| compound | space group | method | result |
|---|---|---|---|
| CaMgOs2Si2 | P4mm | r2SCAN | formation energy -0.43 eV/atom |
| YRhH4 | Cmcm | r2SCAN | net magnetic moment 0.00 μB/atom |
| CuNi2TbSi6 | P4/nmm, No. 129 | r2SCAN | density 5.67 g/cm³; energy above competing phases 92 meV/atom; states at Fermi level 0.27 per eV per atom |
| PbBa2O3 | Cm, No. 8 | r2SCAN | electronic permittivity by r2SCAN 4.80 |
| Y2CBr2 | R-3m, No. 166 | HSE06+D3 | volume 22.7 Å³/atom |
| La4O5Te | P-3m1 | a calculation of effective masses (r2SCAN on HSE06's structure, without spin-orbit coupling) | hole mass in the lightest direction 0.55 mₑ; holes' distance to the next band at their edge 0.00 eV; electrons' least distance to the next band, among the states near their edge 0.29 eV; holes' least distance to the next band, among the states near their edge 0.00 eV |
| Al6B19O30N5 | R3m | r2SCAN | share of the strongest infrared line between 770 and 1250 cm⁻¹ in the strength of all 12 %; strength of the strongest infrared line between 770 and 1250 cm⁻¹ 7101 km/mol per formula unit; strength per volume of all the infrared lines between 770 and 1250 cm⁻¹ 105.66 km/mol per Å³ |
| delafossite RhAgO2 | R-3m, No. 166 | G₀W₀@r2SCAN | least direct gap by G0W0 from r2SCAN 1.65 eV; excess of the least direct gap over the band gap by G0W0 from r2SCAN 0.19 eV |